{"compound": "orthorhombic Ti5Te (titanium telluride)", "space_group": "No. 65", "system": "(100) surface plane, 8.1 Å thick film", "method": "DFT-r2SCAN", "mean nearest-neighbor separation [Å]": 2.752, "slab thickness d between the centres of the outermost atoms [Å]": 6.378, "minimum nearest-neighbour distance [Å]": 2.701}
{"compound": "monoclinic TaNb2Al9 intermetallic", "space_group": "No. 12", "system": "(100) surface plane, 8.6 Å thick film", "method": "DFT-r2SCAN", "average DOS within approximately ±0.2 eV of the Fermi level [states/eV per atom]": 0.740}
{"compound": "monoclinic Rh8Pt3 intermetallic", "space_group": "No. 12", "method": "DFT-r2SCAN", "average DOS within approximately ±0.4 eV of the Fermi level [states/eV per atom]": 1.466}
{"compound": "SrZn2InGa", "space_group": "Imm2", "method": "MACE-MPA-0 (machine-learned potential)", "bulk elastic modulus [GPa]": 44}
{"compound": "trigonal LaAuAs (lanthanum gold arsenide)", "space_group": "No. 156", "system": "(11-20) surface plane, 8.8 Å thick film", "method": "DFT-HSE06", "electron work function [eV]": 4.2}
{"compound": "orthorhombic WTiSi2 (tungsten titanium silicide)", "space_group": "No. 31", "system": "(100) surface plane, 7.9 Å thick film", "method": "DFT-r2SCAN", "mean nearest-neighbor separation [Å]": 2.431, "slab thickness d between the centres of the outermost atoms [Å]": 6.044, "minimum nearest-neighbour distance [Å]": 2.331}
{"compound": "orthorhombic TlGaO2 (thallium gallium oxide)", "space_group": "No. 46", "method": "DFT (LDA)", "electron effective mass m* [m0]": 0.52}
{"compound": "Ge2BiGaTe5", "space_group": "R3m", "system": "Al substituting for Ge (site 1 of 2), 25% Al", "method": "r²SCAN+rVV10", "length of lattice vector a [Å]": 4.155, "cell parameter along the c axis [Å]": 52.06, "average bond length at the dopant site (3 nearest neighbors) [Å]": 2.757, "per-atom volume change ΔV/V0 [%]": -1.251}
{"compound": "cubic Ag4SnBi intermetallic", "space_group": "No. 216", "method": "DFT-r2SCAN", "length of lattice vector a [Å]": 7.981}
{"compound": "cubic Ba2ScHfO6 (barium scandium hafnium oxide)", "space_group": "No. 225", "system": "neutral scandium self-interstitial (Sc_i), vs. pure elements, 30 atoms/cell", "method": "r²SCAN-L", "remark": "doubtful: it includes the strain energy of another functional's geometry", "ΔEf [eV]": -5.4}
{"compound": "orthorhombic Ag4Cu intermetallic", "space_group": "No. 47", "system": "(110) surface plane, 6.8 Å thick film", "method": "DFT-HSE06", "remark": "doubtful: it includes the strain energy of another functional's geometry", "surface energy per unit area [J/m2]": 0.8}
{"compound": "L21 InAu2Zr", "system": "neutral zirconium-on-indium antisite defect (Zr_In), simulation box of 32 atoms", "method": "r²SCAN+D3(BJ)-ATM", "average DOS within approximately ±0.4 eV of the Fermi level [states/eV per atom]": 0.392}
{"compound": "orthorhombic CaMgTi2O6 (calcium magnesium titanium oxide)", "space_group": "No. 31", "method": "DFT-PBEsol", "harmonic average of the effective mass of holes over crystal directions [m0]": 0.816}
{"compound": "trigonal BaSr2Ca4 intermetallic", "space_group": "No. 156", "method": "DFT-PBEsol", "remark": "without LO-TO splitting", "highest phonon wavenumber at q = 0 (without LO–TO splitting) [cm⁻¹]": 142}
{"compound": "monoclinic Rb3BAs2(110) surface", "space_group": "No. 15", "system": "6.5 Å thick film", "method": "DFT-r2SCAN", "computed band gap Eg [eV]": 1.4}
{"compound": "BaRhPdSb2", "system": "(100) film, about 9 Å thick (on the ordered crystal's own axes), with Ir for the outermost Rh", "method": "DFT (LDA)", "electron work function [eV]": 4.1}
{"compound": "tetragonal Nb2MoGa2 intermetallic", "space_group": "No. 127", "system": "(101) surface plane, 10.9 Å thick film", "method": "DFT-PBEsol", "surface energy per unit area [J/m2]": 2.5}
{"compound": "triclinic Ag5AuIn4Sb4 (silver gold indium antimonide)", "space_group": "No. 2", "method": "DFT-r2SCAN", "remark": "doubtful: the cells may differ in a second way, such as a distortion that only some of them made, so their differences needn't come from the stated change", "crystal density [g/cc]": 8.259, "length of lattice vector a [Å]": 6.816, "length of lattice vector b [Å]": 6.881, "cell parameter along the c axis [Å]": 7.967}
{"compound": "hexagonal GdCuCd intermetallic", "space_group": "No. 189", "system": "(10-10) surface plane, 12.8 Å thick film", "method": "DFT-HSE06", "average DOS within approximately ±0.2 eV of the Fermi level [states/eV per atom]": 0.629, "spin polarisation near the Fermi level [%]": 31.76, "largest local spin magnetic moment μ_spin [μ_B]": 7.429}
{"compound": "orthorhombic SrMg2Pt intermetallic", "space_group": "No. 63", "system": "(001) surface plane, 12.2 Å thick film", "method": "DFT-PBEsol", "surface energy per unit area [J/m2]": 0.8}
{"compound": "TiAg4", "space_group": "I4/m", "system": "(100) surface, 12.8 Å film", "method": "vdW-DF-cx", "remark": "doubtful: the average over energy may be far from the value at the Fermi level itself, and can even change the other way", "average DOS within approximately ±0.2 eV of the Fermi level [states/eV per atom]": 0.717}
{"compound": "trigonal Ba2Zn6In intermetallic", "space_group": "No. 164", "method": "DFT-HSE06", "average volume per atom [Å^3/atom]": 24}
{"compound": "Sr2Au", "space_group": "Pnnm", "system": "(001) surface, 11.2 Å film", "method": "r²SCAN+SOC", "average DOS within approximately ±0.2 eV of the Fermi level [states/eV per atom]": 0.610}
{"compound": "orthorhombic TaFeSi (tantalum iron silicide)", "space_group": "No. 62", "system": "(100) surface plane, 9.2 Å thick film", "method": "DFT-PBEsol", "net spin moment [Bohr magnetons per atom]": 0.1}